## free-standing ZrO<sub>2</sub> slab (parent phase: polar orthorhombic Pca21, orientation: (010), cation layers: 6), polar axis: c, surface substitution: one O by 2 Cl, substitutions per face: 1, cell area: 27 Å²
r2SCAN+rVV10 results
remark: not checked against measurements
tensile (+) or compressive (−) surface stress along the cell's 5.08 Å axis: -3.99 N/m
surface stress f<sub>⊥</sub> (perpendicular to the 5.08 Å cell edge, positive for tension): -1.44 N/m
surface shear stress magnitude along the 5.08 Å cell vector: 0.01 N/m